formula; space group; system; functional; remark; top zone-centre optical mode [cm^-1]
AgF₂H; No. 166; -; DFT (PBEsol); "doubtful; without LO-TO splitting"; 1578
Mn6RuPd; Pm-3; -; MACE-MPA-0 (machine-learned potential); "not the ground state; without LO-TO splitting"; 235
K2BrI; P4/mmm; -; DFT (PBEsol); without LO-TO splitting; 134
Ir₃UB₂; No. 191; +0.5% uniaxial strain along [0001]; PET-OMat-S (machine-learned potential); without LO-TO splitting; 652
W4Ru3Co; I4/mmm; -; SevenNet-0 (machine-learned potential); without LO-TO splitting; 237
VMn3; Pm-3m; -; MACE-MPA-0 (machine-learned potential); without LO-TO splitting; 175
MoNb₃ZrN₅; No. 44; -; PET-OMat-S (machine-learned potential); without LO-TO splitting; 594
B4PAsSb2; Amm2; -; MACE-MPA-0 (machine-learned potential); without LO-TO splitting; 508